DFT results

Crystal & Space group & Functional & Plasma energy of the free electrons [eV] \\
\hline
V$_5$Cr & Cmmm & r2SCAN, from the optical spectrum & 6.26 \\